DFT results

RhAuSn2 (P-3m1); DFT-PBEsol; formation energy from the elements -0.4 eV atom⁻¹
(110) V2NiCu surface (P4/mmm), 5.3 Å film; hybrid DFT (HSE06); theoretical band-gap energy 0.0 eV
(11-20) CaBi2O6 surface (P-31m), 5.5 Å film; HISS; VBM depth below vacuum 9.1 eV
MgZnS2 (I-42d), (110) surface, 9.8 Å film; DFT (r2SCAN); surface energy 0.6 J m-2
(001) IrAsTe surface (P21/c), 6.2 Å film; TM; theoretical band-gap energy 0.0 eV
Zr2AuC (P63/mmc), neutral vacant Zr site, 32-atom cell, from the pure elements; DFT-PBEsol; formation energy 4.6 eV
MoVS2Se2 (Pm), neutral vacant Se site (site 1 of 4), 24-atom cell, from the pure elements; DFT (r2SCAN) (remark: doubtful: it includes the strain energy of another functional's geometry); formation energy 1.9 eV
(11-20) MgHg3ZnTe5 surface (R3m), 4.5 Å film; hybrid DFT (HSE06); VBM depth below vacuum 5.7 eV
(001) Nb5Se4 surface (I4/m), 3.4 Å film; MS0; vacuum work function 3.9 eV
Zr3Ta2Ti3Si8 (Pm); rMS-RPBEl; near-Fermi-level density of states (DOS, window half-width ≈ 0.4 eV) 0.465 states/eV per atom
BiMnSe3 (P21/m), (010) surface, 7.3 Å film; MS1; vacuum work function 4.5 eV
B2 TiRu, Cd at the Ru position, 1 in 16; hybrid DFT (HSE06); near-Fermi-level density of states (DOS, window half-width ≈ 0.4 eV) 0.199 states/eV per atom
(001) Cu2RhSe4 surface (P2/m), 17.1 Å film; DFT (r2SCAN); average nearest-neighbor distance 2.359 Å; film thickness measured between the outermost atomic centers 14.90 Å; shortest interatomic distance d_min 2.273 Å
Sr2MgV2O8 (R-3m); hybrid DFT (HSE06); theoretical band-gap energy 5.2 eV
(110) Ti2WAl surface (Fm-3m), 8.9 Å film; AM05 (remark: doubtful: it includes the strain energy of another functional's geometry); surface energy 2.5 J m-2
Ga4Al3P3Sb4 (R3m), Si at the P position (site 3 of 3), 8.33% Si; hybrid DFT (HSE06); theoretical HOMO-LUMO energy gap ΔEHL 0.000 eV
Zr3N4 (R-3m), (11-20) surface, 8.5 Å film; HISS; E_vac − E_CBM 1.8 eV
Mg4AgIn5 (P4/mmm), neutral Mg-on-In antisite defect (site 1 of 3), 40-atom cell, from the pure elements; r²SCAN+D3(BJ)-ATM (remark: doubtful: it includes the strain energy of another functional's geometry); formation energy 0.2 eV
Ti2PS2 (R-3m), sheet, 3 layers; r²SCAN+D3(BJ); average nearest-neighbor distance 2.429 Å; out-of-plane distance between the outermost atoms 22.90 Å; average layer spacing d_avg 8.589 Å
La4Au3Li (Pmm2); PET-OMat-S (machine-learned potential); atomic volume 28 A^3/atom
(100) AgCuF3 surface (Pnma), 5.5 Å film; WC (remark: doubtful: it includes the strain energy of another functional's geometry); surface energy 0.4 J m-2
GaAl3PSb3 (R3m), neutral Al vacancy (site 2 of 3), 32-atom cell, from the pure elements; N12 (remark: doubtful: it includes the strain energy of another functional's geometry); formation energy 2.2 eV
(110) Pb4Se3Te surface (P4/mmm), 6.2 Å film; DFT (r2SCAN); E_vac − E_CBM 3.1 eV
In2Al4As3Sb3 (P1), Sn substituting for As (next to 3 Al and 1 In), 1 in 6; DFT-PBEsol; substitution energy 1.3 eV
(001) cubic CaZrF6 surface, 4.3 Å film; hybrid DFT (HSE06); theoretical Eg^dir 8.142 eV
InGa5N5As (Cm), neutral vacant N site (site 4 of 5), 36-atom cell, from the pure elements; PET-OMat-S (machine-learned potential); formation energy 1.1 eV
Ti5WMn4 (P4/mmm), neutral vacant Ti site (8-fold site), 40-atom cell; DFT (r2SCAN) (remark: doubtful: the cells may be in different spin or electronic states, so their differences needn't come from the stated change); near-Fermi-level density of states (DOS, window half-width ≈ 0.4 eV) 0.909 states/eV per atom
Sc7Co2Se2 (Imm2), V substituting for Sc (next to 3 Se), 1 in 21; hybrid DFT (HSE06) (remark: doubtful: it includes the strain energy of another functional's geometry); substitution energy -1.0 eV
(10-10) Y2Pt4InGa surface (P-3m1), 11.5 Å film; hybrid DFT (HSE06) (remark: doubtful: it includes the strain energy of another functional's geometry); surface energy 1.7 J m-2
Zr3Ir2PdAl3 (P-62m), (10-10) surface, 18.5 Å film; BEEF-vdW; near-Fermi-level density of states (DOS, window half-width ≈ 0.2 eV) 0.625 states/eV per atom
Fe2Co5Ni3 (P3m1); DFT (LDA); near-Fermi-level density of states (DOS, window half-width ≈ 0.4 eV) 1.460 states/eV per atom; spin polarization P close to the Fermi level -13.73 %; maximum atom-resolved spin moment 1.855 Bohr magnetons
(010) Rb2Se5 surface (C2/m), 12.7 Å film; HSE12; E_vac − E_CBM 2.9 eV